{"compound": "Ag3CoZn4", "space_group": "P4/mmm", "system": "(110) surface plane, d_slab = 10.1 Å", "method": "HISS", "density of states within about 0.2 eV of the Fermi level [states/eV per atom]": 0.272}
{"compound": "CuMgMn3O8", "space_group": "C2/m", "system": "substitutional vanadium impurity at the Mn site (site 1 of 2), sublattice concentration 1/6", "method": "DFT-r2SCAN", "remark": "doubtful: it includes the strain energy of another functional's geometry", "substitution energy [eV]": -1.65}
{"compound": "Ag5Cu", "space_group": "P-3m1", "system": "(10-10) surface plane, d_slab = 12.3 Å", "method": "DFT (LDA)", "remark": "doubtful: it includes the strain energy of another functional's geometry", "surface energy [J/m²]": 1.26}
{"compound": "ilmenite-type ZnGeO3", "space_group": "R-3", "method": "rigid-ion Morse (force field)", "volume [Å³ per atom]": 9.7}
{"compound": "ordered Ga0.2Al0.8N", "space_group": "I4/m", "system": "(110) surface plane, d_slab = 13.7 Å", "method": "vdW-DF3-opt2", "remark": "doubtful: it includes the strain energy of another functional's geometry", "surface energy [J/m²]": 2.46}
{"compound": "Sr3HfFe2O9", "space_group": "P-3m1", "system": "neutral Sr vacancy (site 2 of 2), 45-atom cell, from the pure elements", "method": "r2SCAN+rVV10", "remark": "doubtful: it includes the strain energy of another functional's geometry", "defect formation energy [eV]": 8.61}
{"compound": "PdAl4Si", "space_group": "I41/amd", "system": "(110) surface, 6.3 Å film", "method": "DFT-HSE06", "remark": "doubtful: it includes the strain energy of another functional's geometry", "surface energy [J/m²]": 1.15}
{"compound": "F6InRh", "space_group": "C2/m", "method": "rVV10", "shear modulus (Hill average) [GPa]": 21.87, "Young's modulus (Hill average) [GPa]": 57.04, "Poisson's ratio (Hill average)": 0.304}
{"compound": "AsBiP2Sb2Sc6", "space_group": "C2/m", "method": "PET-MAD-S 1.6 (machine-learned potential)", "bulk modulus [GPa]": 79}
{"compound": "AlCu2Ta", "space_group": "P4/mmm", "system": "neutral antisite Al on the Cu sublattice, 32-atom supercell", "method": "SOGGA11", "density of states within about 0.4 eV of the Fermi level [states/eV per atom]": 0.447}
{"compound": "Fe2Lu", "space_group": "P63/mmc", "system": "neutral Fe-site vacancy (site 1 of 2), Fe-rich limit, 36-atom supercell", "method": "PET-OMat-S (machine-learned potential)", "defect formation energy [eV]": 1.91}
{"compound": "Ag3Au2La4", "space_group": "P-3m1", "system": "neutral antisite Au on the La sublattice (7-fold site), 36-atom supercell", "method": "DFT-HSE06", "density of states within about 0.4 eV of the Fermi level [states/eV per atom]": 0.596}
{"compound": "Te4Zr5", "space_group": "I4/m", "system": "substitutional Ca impurity at the Zr site (12-fold site), sublattice concentration 1/15", "method": "DFT-r2SCAN", "lattice constant a [Å]": 10.91, "lattice constant c [Å]": 3.908, "mean distance from the doped site to its 12 nearest neighbours [Å]": 3.220, "change in volume per atom [%]": 1.603}
{"compound": "Sc4Si3", "space_group": "I-43d", "system": "neutral B interstitial, Si-rich limit, 28-atom supercell", "method": "DFT-PBEsol", "defect formation energy [eV]": 0.89}
{"compound": "AgBaSbSe3", "space_group": "P21/m", "method": "BLYP", "computed band gap [eV]": 0.78}
{"compound": "Ge8SSe3Te4", "space_group": "Pm", "system": "neutral Ge-site vacancy (site 5 of 8), 32-atom supercell", "method": "r2SCAN+rVV10", "mean outward shift of the defect site's first shell of neighbours [Å]": 0.235, "largest shift of a host atom [Å]": 0.406}
{"compound": "LaLuO9Y4", "space_group": "Cm", "system": "substitutional N impurity at the O site (next to 2 La and 3 Y), sublattice concentration 1/27", "method": "DFT-PBEsol", "net spin moment of the cell [μB]": 1, "largest spin moment on one atom [μB]": 0.681}
{"compound": "iridium monoboride", "space_group": "Cmcm", "system": "substitutional Mn impurity at the Ir site, sublattice concentration 1/16", "method": "PET-OMat-S (machine-learned potential)", "substitution energy [eV]": 0.78}
{"compound": "Ag2Au5In3", "space_group": "C2/c", "system": "(001) surface plane, d_slab = 10.3 Å", "method": "DFT-r2SCAN", "surface energy [J/m²]": 0.79}
{"compound": "NbO4V", "space_group": "I41/a", "system": "(001) surface plane, d_slab = 5.1 Å", "method": "BEEF-vdW", "net moment [μB per atom]": 0.33}
{"compound": "Nb4Mo5", "space_group": "P-3m1", "system": "neutral Mo vacancy (next to 8 Nb), 36-atom cell", "method": "SCAN+rVV10", "density of states within about 0.4 eV of the Fermi level [states/eV per atom]": 0.599}
{"compound": "CaGeO5Ti", "space_group": "C2/c", "system": "substitutional Cl impurity at the O site (next to 1 Ge), sublattice concentration 1/20", "method": "HLE16", "net spin moment of the cell [μB]": 1, "largest spin moment on one atom [μB]": 0.637}
{"compound": "Ag3Al4AuSr2", "space_group": "P-4m2", "system": "neutral antisite Al on the Ag sublattice (5-fold site), 30-atom simulation cell, with respect to the elemental phases", "method": "SevenNet-0 (machine-learned potential)", "defect formation energy [eV]": -0.11}
{"compound": "Cl2F4Rb2W", "space_group": "C2/m", "system": "substitutional I impurity at the Cl site, sublattice concentration 1/8", "method": "DFT-PBEsol", "density of states within about 0.4 eV of the Fermi level [states/eV per atom]": 0.740}